Relaxed structures from a DFT study of the aqueous equilibrium [Zr(OH)4(H2O)2] + C5H2F6O2 ⇌ [Zr(C5HF6O2)(OH)3(H2O)] + 2 H2O; ligand, in any protonation state: hexafluoroacetylacetonate

They can include metastable forms and fragments. Learned potentials proposed many of the starting structures.

A dissolved species (5 C, 6 F, 6 H, 6 O and 1 Zr atoms, singlet), relaxed in B3LYP-D4 in a continuum of water:
24
pbc="F F F"
Zr -1.281 -1.53 0.057
F 3.534 -0.999 0.635
C 2.865 -0.061 1.329
F 2.801 -0.475 2.608
F 3.59 1.065 1.3
C 1.441 0.111 0.755
O 0.783 -0.959 0.721
C 1.015 1.38 0.348
C -0.277 1.558 -0.157
C -0.738 2.971 -0.573
F -1.82 3.332 0.14
F -1.09 2.98 -1.872
F 0.2 3.911 -0.398
O -1.162 0.678 -0.323
H 1.685 2.231 0.433
O -0.137 -1.42 -1.979
O -3.064 -1.476 -0.832
O -0.844 -3.468 -0.052
O -1.852 -1.347 1.961
H -1.314 -1.128 2.734
H -0.359 -2.084 -2.651
H -0.276 -3.988 -0.637
H -3.591 -0.713 -1.106
H -0.11 -0.566 -2.441

A dissolved species (5 C, 6 F, 8 H, 7 O and 1 Zr atoms, singlet), relaxed in B3LYP-D4 in a continuum of water:
27
pbc="F F F"
Zr 0.335 1.114 -2.07
F 0.482 -2.315 3.852
C 0.36 -2.952 2.67
F -0.728 -3.745 2.752
F 1.427 -3.742 2.523
C 0.223 -1.94 1.49
O 1.055 -2.041 0.584
C -0.867 -1.03 1.618
C -1.218 -0.116 0.642
C -2.39 0.849 0.921
F -3.248 0.863 -0.116
F -1.927 2.107 1.073
F -3.092 0.543 2.022
O -0.683 0.047 -0.495
H -1.463 -1.07 2.527
O 1.158 2.188 -0.158
O 1.783 2.145 -2.971
O 1.901 -0.462 -1.425
O -0.189 -0.158 -3.522
O -1.158 2.43 -2.275
H 2.47 2.738 -2.638
H 2.789 -0.155 -1.188
H -2.038 2.396 -1.877
H 2.052 2.563 -0.212
H 0.274 -0.973 -3.76
H 1.108 1.743 0.704
H 1.582 -1.027 -0.674

A dissolved species (5 C, 6 F, 10 H, 8 O and 1 Zr atoms, singlet), relaxed in B3LYP-D4 in a continuum of water:
30
pbc="F F F"
Zr -0.362 -0.199 -2.138
F 2.672 2.386 3.14
C 2.247 1.109 3.225
F 3.341 0.324 3.208
F 1.664 0.959 4.425
C 1.327 0.773 2.022
O 1.904 0.854 0.913
C -0.01 0.445 2.303
C -0.957 0.113 1.324
C -2.38 -0.243 1.839
F -2.741 0.472 2.918
F -2.435 -1.548 2.186
F -3.304 -0.042 0.891
O -0.813 0.025 0.089
H -0.334 0.449 3.341
O 0.497 1.853 -1.244
O -2.231 0.441 -2.466
O 0.481 0.875 -3.64
O -0.151 -1.79 -3.386
O 1.496 -1.021 -1.017
O -1.497 -2.236 -1.198
H 1.772 -0.426 -0.279
H 1.097 2.269 -1.883
H 1.026 1.664 -0.435
H -2.994 0.362 -1.876
H 0.538 0.537 -4.545
H 0.347 -1.745 -4.215
H 2.289 -1.229 -1.537
H -1.168 -2.998 -1.7
H -1.319 -2.433 -0.265

A dissolved species (5 C, 6 F, 6 H, 6 O and 1 Zr atoms, singlet), relaxed in B3LYP-D4 in a continuum of water:
24
pbc="F F F"
Zr -1.261 -1.558 -0.042
F 3.551 1.091 1.316
C 2.842 -0.045 1.331
F 3.527 -0.967 0.633
F 2.776 -0.471 2.606
C 1.418 0.113 0.752
O 0.787 -0.971 0.676
C 0.964 1.386 0.388
C -0.331 1.555 -0.112
C -0.817 2.973 -0.485
F -1.209 3.005 -1.771
F 0.118 3.916 -0.319
F -1.88 3.311 0.269
O -1.199 0.664 -0.306
H 1.616 2.247 0.504
O -0.116 -1.274 -2.063
O -3.024 -1.613 -0.948
O -0.67 -3.451 -0.188
O -1.878 -1.407 1.855
H -1.327 -1.268 2.638
H -0.235 -1.965 -2.735
H 0.194 -3.885 -0.169
H -3.641 -0.959 -1.301
H -0.205 -0.426 -2.529

A dissolved species with 12 outer waters (5 C, 6 F, 30 H, 18 O and 1 Zr atoms, singlet), relaxed in B3LYP-D4 in a continuum of water:
60
pbc="F F F"
Zr 0 -0.436 1.23
F 4.408 -0.622 3.281
C 4.476 0.099 2.148
F 5.336 1.106 2.356
F 5.001 -0.696 1.197
C 3.065 0.573 1.729
O 2.224 -0.356 1.662
C 2.856 1.935 1.469
C 1.588 2.394 1.1
C 1.367 3.905 0.866
F 0.816 4.118 -0.34
F 2.495 4.625 0.933
F 0.514 4.389 1.788
O 0.544 1.711 0.946
H 3.678 2.638 1.569
O 0.885 -0.534 -0.918
O -1.794 0.004 0.408
O 0.124 -2.424 1.183
O -0.391 -0.083 3.141
H -0.724 0.761 3.524
H 0.384 -1.236 -1.4
H 0.953 -2.957 1.229
H -2.251 -0.564 -0.257
H 0.913 0.28 -1.503
O -5.022 -3.158 -1.111
H -5.111 -3.881 -1.753
H -4.957 -3.605 -0.252
O 1.801 -3.986 -2.652
H 2.4 -3.389 -2.145
H 2.022 -4.88 -2.351
O 3.139 -2.159 -1.062
H 3.984 -1.708 -1.208
H 2.458 -1.452 -0.984
O -2.86 -1.524 -1.631
H -2.059 -2.083 -1.749
H -3.606 -2.141 -1.447
O 2.573 -3.711 1.148
H 2.884 -3.2 0.364
H 2.538 -4.632 0.85
O -3.135 1.988 1.804
H -2.707 1.251 1.305
H -3.041 2.77 1.215
O -1.655 2.057 -1.491
H -2.249 1.654 -2.171
H -1.639 1.382 -0.77
O -2.68 4.091 0.007
H -2.333 3.429 -0.643
H -3.489 4.441 -0.395
O -3.262 0.651 -3.225
H -3.131 -0.2 -2.736
H -2.869 0.505 -4.099
O -1.479 2.343 3.921
H -2.134 2.266 3.176
H -2.011 2.326 4.73
O 0.863 1.659 -2.396
H -0.069 1.901 -2.149
H 0.835 1.461 -3.344
O -0.446 -2.837 -1.55
H 0.282 -3.356 -1.968
H -0.303 -2.902 -0.578

A dissolved species with 12 outer waters (5 C, 6 F, 30 H, 18 O and 1 Zr atoms, singlet), relaxed in B3LYP-D4 in a continuum of water:
60
pbc="F F F"
Zr 0.571 -0.357 0.806
F 5.923 1.367 1.079
C 4.957 0.673 1.695
F 5.304 -0.62 1.683
F 4.924 1.072 2.984
C 3.566 0.875 1.05
O 2.732 -0.017 1.339
C 3.351 2.012 0.257
C 2.099 2.246 -0.311
C 1.911 3.471 -1.23
F 1.947 3.08 -2.52
F 2.862 4.401 -1.062
F 0.723 4.052 -1.016
O 1.065 1.533 -0.197
H 4.165 2.709 0.079
O 1.556 -1.063 -1.175
O -1.189 -0.571 -0.151
O 0.838 -2.245 1.479
O -0.077 0.583 2.438
H -0.302 0.288 3.331
H 1.373 -2.022 -1.294
H 1.602 -2.537 1.999
H -1.292 -1.109 -0.969
H 1.149 -0.616 -1.98
O -1.641 -3.093 2.515
H -2.254 -2.373 2.258
H -0.756 -2.778 2.222
O -3.38 -1.106 1.323
H -3.889 -1.765 0.826
H -2.586 -0.914 0.753
O 0.302 -0.123 -3.304
H -0.216 0.714 -3.206
H -0.36 -0.838 -3.204
O 0.576 -3.682 -0.842
H 1.172 -4.44 -0.941
H 0.705 -3.338 0.077
O -1.161 3.055 1.743
H -0.733 2.233 2.077
H -1.513 2.771 0.87
O -3.702 2.97 2.926
H -2.78 3.053 2.588
H -4.136 2.411 2.248
O -2.262 1.919 -0.585
H -3.187 1.827 -0.273
H -1.875 1.019 -0.44
O -1.209 2.183 -3.093
H -1.692 2.145 -2.231
H -1.901 2.16 -3.77
O -4.616 1.315 0.823
H -4.276 0.411 1.036
H -5.529 1.192 0.525
O 4.363 -0.888 -1.517
H 3.391 -0.925 -1.386
H 4.488 -1.098 -2.454
O -1.968 -4.718 0.231
H -1.911 -4.198 1.064
H -1.164 -4.452 -0.254
O -1.279 -2.24 -2.369
H -2.091 -2.716 -2.597
H -0.685 -2.899 -1.951

A dissolved species with 12 outer waters (5 C, 6 F, 32 H, 19 O and 1 Zr atoms, singlet), relaxed in B3LYP-D4 in a continuum of water:
63
pbc="F F F"
Zr 0.345 -0.516 0.275
F 5.275 2.2 0.799
C 4.674 1.014 0.632
F 5.314 0.372 -0.37
F 4.858 0.296 1.747
C 3.173 1.143 0.288
O 2.502 0.109 0.525
C 2.721 2.335 -0.282
C 1.378 2.459 -0.657
C 0.912 3.779 -1.312
F 0.706 3.588 -2.631
F 1.798 4.775 -1.18
F -0.25 4.192 -0.78
O 0.472 1.599 -0.553
H 3.408 3.163 -0.43
O 1.03 -0.744 -1.912
O -1.505 -0.262 -0.607
O 1.391 -2.3 0.499
O 0.176 0.48 2.044
H -0.706 0.463 2.488
H 1.297 -1.675 -2.124
H 2.32 -2.18 0.745
H -1.599 0.491 -1.228
H 0.378 -0.484 -2.62
O -1.081 -1.979 1.362
H -2.034 -1.812 1.306
H -0.939 -2.949 1.171
O -2.361 0.587 3.169
H -2.923 0.419 2.375
H -2.54 -0.157 3.764
O -3.728 0.16 0.785
H -2.898 -0.048 0.264
H -4.233 -0.668 0.807
O 2.163 -0.186 3.795
H 1.752 -0.362 4.654
H 1.407 0.013 3.184
O -0.863 -4.485 -1.955
H -1.442 -3.695 -2.114
H -1.243 -5.21 -2.473
O -2.242 1.76 -2.499
H -3.16 1.796 -2.127
H -1.896 2.661 -2.426
O -0.833 -0.249 -3.826
H -1.33 0.525 -3.481
H -1.382 -1.008 -3.535
O -2.251 -2.188 -2.318
H -2.028 -1.524 -1.605
H -3.219 -2.231 -2.346
O -0.254 -4.442 0.764
H 0.55 -3.873 0.698
H -0.519 -4.579 -0.174
O 3.153 2.456 3.623
H 2.917 1.511 3.749
H 2.349 2.82 3.19
O 1.701 -3.377 -2.029
H 0.845 -3.846 -2.15
H 1.697 -3.158 -1.068
O -4.677 1.774 -1.261
H -4.451 1.189 -0.498
H -5.386 1.312 -1.734
O 0.729 3.133 2.372
H 0.511 2.177 2.213
H 0.071 3.433 3.016

A dissolved species with 12 outer waters (5 C, 6 F, 32 H, 19 O and 1 Zr atoms, singlet), relaxed in B3LYP-D4 in a continuum of water:
63
pbc="F F F"
Zr -0.12 0.07 0.493
F 4.574 2.219 2.874
C 3.878 1.129 2.523
F 4.67 0.373 1.741
F 3.629 0.424 3.643
C 2.554 1.449 1.794
O 1.914 0.424 1.462
C 2.201 2.787 1.582
C 0.998 3.102 0.942
C 0.663 4.587 0.679
F 0.841 4.87 -0.628
F 1.426 5.434 1.385
F -0.62 4.848 0.974
O 0.13 2.307 0.506
H 2.86 3.582 1.918
O 1.296 0.545 -1.298
O -1.57 0.726 -0.83
O 0.748 -1.766 0.235
O -0.609 0.341 2.445
H -1.515 0.121 2.727
H 1.57 -0.213 -1.88
H 1.715 -1.842 0.074
H -2.091 0.051 -1.302
H 0.889 1.212 -1.901
O -1.908 -1.447 0.755
H -2.315 -1.656 -0.13
H -1.606 -2.313 1.119
O -0.936 2.808 3.683
H -1.86 2.866 3.352
H -0.634 1.966 3.272
O -0.209 -2.93 -2.049
H -0.291 -3.878 -1.799
H 0.1 -2.499 -1.209
O -0.545 -3.765 1.367
H 0.113 -3.093 1.028
H -0.259 -4.002 2.261
O 2.047 -1.533 -2.869
H 2.21 -1.332 -3.82
H 1.277 -2.142 -2.823
O -2.65 -1.773 -1.799
H -1.823 -2.273 -2.032
H -3.396 -2.322 -2.083
O -0.464 -5.439 -0.84
H -0.537 -4.961 0.02
H -1.324 -5.867 -0.965
O -3.522 2.566 2.572
H -3.405 2.697 1.601
H -3.568 1.593 2.673
O -3.149 2.828 -0.16
H -2.588 2.048 -0.414
H -3.989 2.692 -0.623
O 3.435 -2.009 -0.543
H 3.775 -2.915 -0.492
H 3.112 -1.908 -1.468
O 2.571 -0.862 -5.485
H 2.707 -1.622 -6.073
H 1.841 -0.369 -5.892
O -0.332 2.278 -2.674
H -0.569 1.985 -3.566
H -0.928 1.768 -2.065
O -3.499 -0.265 2.696
H -3.113 -0.793 1.962
H -3.799 -0.907 3.356
